When a (010)-oriented Sc2VC2 surface in C2/c (4.8 Å slab) is calculated with HSE06, the calculated band gap is 0.0 eV.